{"formula": "TaPt2", "case": "slab model of the (001) surface, roughly 10 angstroms thick", "xc": "BEEF-vdW", "work function [eV]": 5.1}
{"formula": "Ca2Ir2In", "sg": "P4/mbm, no. 127", "xc": "DFT-HSE06", "calculated band gap [eV]": 0.0}
{"formula": "ScInGa2N4", "sg": "C2/m, no. 12", "xc": "DFT-HSE06", "calculated widest gap near the Fermi level [eV]": 2.699, "calculated gap between filled and empty levels [eV]": 2.699}
{"formula": "(3 1 1) β-W surface", "case": "t_film = 5.9 Å", "xc": "DFT-PBEsol", "surface energy [J/m2]": 3.9, "experimental value": "W (bcc, Im-3m): mean surface energy = 2.8 J/m²"}